Computed values

transition-state theory on rev-vdW-DF2//r2SCAN+rVV10 gives the reaction O-H* + HfCp(OMe)3 → O-Hf(C5H5)(OMe)2* + MeOH (HfCp(OMe)3 = (cyclopentadienyl)trimethoxohafnium) at a full inhibitor layer of bis(dimethylamino)dimethylsilane (bound by SiMe2(NMe2)2 + H* → SiC4H12N* + C2H7N; 1.7 per nm²) on amorphous HfO2 with 6.7 OH per nm² (1.19 nm² cell, gas at 10 Pa) (remark: not checked against measurements; from a constrained structure, not a true saddle; includes a rearrangement of the surface; one patch of a glass that a learned potential made; the top may be a constrained point on the way into the layer; with estimated vibrations) a lg(r_net / s⁻¹) per site, competing pathways excluded, T = 150 °C of -9.9, a lg(r_net / s⁻¹) per site, competing pathways excluded, T = 250 °C of -9.3 and a lg(r_net / s⁻¹) per site, competing pathways excluded, T = 350 °C of -8.8.
transition-state theory on HSE06-D3(BJ)//r2SCAN+rVV10 predicts that the reaction O-H* + MoCl5 → O-MoCl4* + HCl at a full inhibitor layer of (dimethylamino)dimethyl(octyl)silane (bound by SiMe2(nOct)(NMe2) + H* → SiC10H23* + C2H7N; 2.8 per nm²), less one molecule per cell, on a-SiO₂ with a surface OH coverage of 4.1 per nm² (1.45 nm² cell, gas at 10 Pa) (remark: not checked against measurements; one patch of a glass that a learned potential made; the reference layer relaxed to a lower form; the slab has a lower form; with estimated vibrations) has a lg(r_net / s⁻¹) per site, competing pathways excluded, T = 250 °C of -0.8, a lg(r_net / s⁻¹) per site, competing pathways excluded, T = 400 °C of -1.1 and a lg(r_net / s⁻¹) per site, competing pathways excluded, T = 550 °C of -1.3.